{"compound": "low-cristobalite SiO2(101) (single-silanol coverage: 4.9 nm⁻²)", "system": "band of the antisymmetric C-H stretch of CH3 bonded to O (6 modes per cell) at the reacting site after the step O-H* + Si(nPr)(OMe)3 → O-Si(OMe)3* + C3H8, lateral cell size 1.6 nm²", "method": "rev-vdW-DF2", "remark": "not checked against measurements; the product may have lower forms", "IR band intensity per simulation cell (electric field along the surface normal) [km/mol]": 27}